DFT results

Within DFT-HSE06, a tin atom occupying a tantalum lattice site (Sn_{Ta}) in ferroelectric LiTaO3 (space group No. 161) is found to have a distance from the Sn atom to its nearest neighbour, O (charge +1) of 1.99 Å and a displacement of the Sn atom from the lattice site (charge +1) of 0.13 Å.